Simulation summary

amorphous HfO2 surface with an OH density of 6.7 nm⁻², (cyclopentadienyl)trimethoxohafnium adsorbed on a full inhibitor layer of acetic acid (bound by AcOH + OH* → C2H3O2* + H2O; 6.7 per nm²), less one molecule per cell,, 1.19 nm² cell; r2SCAN+rVV10 (remark: one patch of a glass that a learned potential made); smallest separation between an Hf atom of the molecule and an H atom of an inhibitor 3.13 Å; height of the precursor Hf atom above the topmost heavy atom of the undisturbed layer 1.1 Å; adsorbate net charge from Bader analysis 0.01 e